{"compound": "gaseous SiEt2Cl", "system": "name: chlorodiethylsilicon", "method": "G0W0@ωB97X-D3(BJ)//ωB97X-D3(BJ)", "remark": "not checked against measurements", "binding energy of occupied level 7 (counted from the highest, with levels of like energy grouped) [eV]": 13.1, "binding energy of occupied level 8 (counted from the highest, with levels of like energy grouped) [eV]": 13.3, "binding energy of occupied level 9 (counted from the highest, with levels of like energy grouped) [eV]": 14.3, "binding energy of occupied level 10 (counted from the highest, with levels of like energy grouped) [eV]": 15.1, "binding energy of occupied level 11 (counted from the highest, with levels of like energy grouped) [eV]": 15.6, "binding energy of occupied level 12 (counted from the highest, with levels of like energy grouped) [eV]": 16.2}
{"compound": "HfZrO4", "space_group": "Pc, No. 7", "system": "Pt_{Hf}, polar orthorhombic phase, Hf and Zr in alternate (001) planes, charge -3, spin 1/2, about C1 symmetry, nucleus: Zr with 7 O at 2.07 to 2.32 Å, 3.9 Å from the atom with the most spin", "method": "HSE", "remark": "hardly checked against measurements for such a metal; this charge is never the stable one; the isotropic part lacks core polarization", "axial ⁹¹Zr hyperfine coupling b (A∥ = a + 2b) [MHz]": -1.55}
{"compound": "bare C54-TiSi2(001)", "system": "C atom (in C6H18HfN3; bonded to 3 H and N; C-N 1.47 Å; one of 5 alike) of reacted HfCp(NMe2)3 (split into C6H18HfN3 (on Si and Ti) and C5H5 (on Ti)), coverage 0.64 per nm²", "method": "r2SCAN on r2SCAN+rVV10 geometries", "remark": "the thin slab distorts; the surface is metastable, as it has a lower form; other products may be lower", "Bader charge of C (ground state) [e]": 0.31, "Bader charge of C (with the core hole, counting its charge) [e]": -0.83, "adsorbate's gain of Bader electrons with the core hole (which overstates the charge transfer)": 0.57, "range of the initial-state C 1s shifts over the like atoms (highest less lowest) [eV]": 0.27}
{"compound": "reaction HCOOH* → HCO* + OH* on Ru(0001) precovered with 1.3 dmpd per nm²", "system": "1.59 nm² cell, dmpd: 2,4-dimethylpentadienyl", "method": "optB88-vdW//rev-vdW-DF2", "remark": "the same calculation in rev-vdW-DF2 missed its lab check on clean surfaces' barriers; an adsorbed state may be short-lived", "reverse activation barrier from the separately adsorbed products [eV]": 0.71}
{"compound": "amorphous In-Ga mixed oxide with a molar In-to-Ga ratio of 1:5", "system": "Ga atom (with a share of the trapped electrons; neighbours O at 1.86, 1.95 and 1.97 Å; nearest metal In at 2.62 Å; 1.04 Å from the defect) at an O vacancy (charge 0; the missing O was bonded to 2 In and 2 Ga; nearest metals Ga at 1.0 Å, Ga at 2.2 Å, In at 2.2 Å, In at 2.8 Å and Ga at 3.2 Å)", "method": "r2SCAN ΔSCF", "remark": "not checked against measurements; a learned potential made the glass", "core-level Ga 2p binding-energy shift (relative to its element's mean in the defect-free film) [eV]": -0.23}
{"compound": "TaC", "space_group": "Fm-3m", "system": "free-standing 1.04 nm diameter [110] nanowire, 24 atoms per repeat, as Ta12C12", "method": "PBEsol on rescaled r2SCAN geometries", "density of states at the Fermi level [states/(eV atom)]": 0.531}
{"compound": "transition state of the gas-phase silylation Ni(tmeda)Cl2 + SiH2Cl2 → Ni(SiHCl2)(tmeda)Cl + HCl", "system": "singlet path; tmeda: tetramethylethylenediamine", "method": "ωB97X-D3(BJ)", "remark": "spin-contaminated", "H-Cl distance (forming bond) [Å]": 1.75, "H-Cl Mayer bond order (forming bond)": 0.32}
{"compound": "bare Co(0001) slab", "system": "surface Co atom (bonded to 9 Co, and to C of the adsorbate; 0.4 Å above the adsorbate-free surface's top heavy atom) beside intact adsorbed 1,3-dimethylimidazol-2-ylidene, at a coverage of 1.19/nm²", "method": "r2SCAN ΔSCF on r2SCAN+rVV10 geometries", "remark": "its lab check passed, but had no case like this; about the mean of a spin-split line", "core-level Co 2p3/2 binding-energy shift (relative to the substrate's own line) [eV]": -0.01, "initial-state part of the Co 2p3/2 shift (relative to the substrate's own line) [eV]": -0.16, "final-state (screening) part of the Co 2p3/2 shift (relative to the substrate's own line) [eV]": 0.15}